DFT results

r2SCAN molecular dynamics predicts that one impact of a neutral 50 eV Ar atom on chlorinated monoclinic HfO₂(-111) with 2.3 terminal Cl per nm² and 6.9 bridging Cl per nm² (incident along the normal, aimed at a point 0.1 Å from the middle of the widest gap between the top atoms, on a line that passes 0.14 Å from O 0.6 Å below the top and 1.89 Å from Hf 0.1 Å below the top, slab at 0 K, depths below the host's highest atom, negative above it) (remark: one trajectory, not a mean) has a nearest-neighbor distance of the projectile at t = 0.8 fs of 3.69 Å, a nearest-neighbor distance of the projectile at t = 5 fs of 3.25 Å, a nearest-neighbor distance of the projectile at t = 9.2 fs of 2.90 Å, a nearest-neighbor distance of the projectile at t = 13.4 fs of 2.59 Å, a nearest-neighbor distance of the projectile at t = 17.7 fs of 2.34 Å and a nearest-neighbor distance of the projectile at t = 22.2 fs of 2.22 Å. HSE06 hybrid DFT predicts that palladium incorporated on the aluminum sublattice in aluminum nitride (AlN) (charge +1, spin 1, about C3v symmetry, nucleus: Pd with 4 N at 2.00 to 2.05 Å, part of the defect and with the most spin) has a Voronoi spin population of the atom of 0.792 electrons, a spin-up minus spin-down s occupation in the atom's PAW sphere of -0.004 electrons, a PAW-sphere p spin population of the atom of 0.048 electrons, a d-projected spin magnetization within the atom's PAW sphere of 0.671 electrons and an atomic f spin population ρf (PAW sphere) of 0.001 electrons. r2SCAN meta-GGA gives niobium incorporated on the magnesium sublattice in cubic MgZn₃Se₄ (P-43m) (an ordered alloy) (remark: the spin is unsure) a Nb local moment for q = 0 (PAW sphere) of 1.92 μ_B. r2SCAN-D4/SMD//B3LYP-D4 predicts that the aqueous-phase oxidation of SiH₂(OH)-GeH₃ at its Si-Ge bond by a peracetic acid/HF mixture (SiGe cluster model) (3 further explicit waters, etchant at 1 mol/L, its parts already together, multistep oxidation) (remark: this method missed its lab check) has a ΔG of the reactant complex vs. separated reactants (25 °C) of 21.4 kJ mol⁻¹, a ΔG‡(TS1) relative to separated reactants (Si–F formation + 5 H transfers, 25 °C) of 51.3 kJ mol⁻¹, a Gibbs energy change from the separated reactants to the first intermediate (adduct) at 25 °C of 13.4 kJ mol⁻¹, a Gibbs free energy of TS2 (Si–O bond formation with H transfer) relative to the separated reactants at 25 °C of 64.5 kJ mol⁻¹, a free energy of intermediate 2 (an adduct) with respect to the isolated reactants at 25 °C of 52.0 kJ mol⁻¹ and a Gibbs energy of the third transition state relative to the separated reactants (Ge-O forms, Si-Ge breaks and O-O breaks, 25 °C) of 55.3 kJ/mol. r2SCAN+rVV10 predicts that BCl₃ on 1 ML Cl-capped Ge(111) (one Cl atop each top Ge) (coverage 0.80 per nm², intact) has a shortest nonbonded Cl···Cl distance between adsorbate and surface of 3.68 Å and a largest adsorption-induced change in B-Cl bond length of 0.001 Å. LAK with a full core hole on r2SCAN geometries predicts that an O atom (neighbours In at 2.10 Å (which has 5 O), In at 2.12 Å (5 O), In at 2.30 Å (6 O), In at 2.31 Å (5 O); 2.43 Å from the defect) at an O vacancy (charge 0; the missing O was bonded to 4 In; nearest metals In at 1.9 Å, In at 2.3 Å, In at 2.5 Å, In at 2.7 Å and Zn at 3.1 Å) in amorphous indium-zinc oxide (5:1 In:Zn) (1 eV broadening, energy scale calibrated to ZnO's measured peak) (remark: not checked against measurements; a learned potential made the glass; it may ionize in a larger cell) has an O K-edge absorption cross section at the 1st of 3 peaks of 0.99 Mb, an O K-edge absorption cross section at the 2nd of 3 peaks of 0.80 Mb and a σ_abs at the 3rd of 3 O K-edge peaks of 0.60 Mb. r2SCAN+rVV10 on rescaled r2SCAN geometries predicts that interstitial Cl in RuTi (Pm-3m) (under 1 bar of Cl2, if no compound forms) (remark: not checked against measurements) has a log10 of the equilibrium concentration of dissolved Cl in atoms per host atom at 100 °C of -73.0, a log10 of the equilibrium concentration of dissolved Cl in atoms per host atom at 400 °C of -42.6 and a log10 of the equilibrium concentration of dissolved Cl in atoms per host atom at 800 °C of -28.5. B3LYP-D4/C-PCM gives the second transition state in the aqueous cleavage of the Si-B bond of SiH2(OH)-BH3⁻ (a cluster model of boron-doped silicon) by F⁻ with NH4⁺ (3 further explicit waters, etchant at 1 mol/L, its parts already together, direct path with no adduct; at this point: 2 H transfers) a silicon–boron separation along the bond to the leaving group of 2.339 Å and a magnitude of the unstable-mode frequency of 447 cm-1.